## monoclinic HfO2 in P21/c, interstitial Mn
HSE06 results
(1+/0) level relative to the valence band maximum: 4.79 eV
(1+/0) level's depth below the conduction band minimum: 0.93 eV
(0/1-) level relative to the valence band maximum: 5.02 eV
(0/1-) level's depth below the conduction band minimum: 0.70 eV
(1-/2-) level relative to the valence band maximum: 5.69 eV
(1-/2-) level's depth below the conduction band minimum: 0.02 eV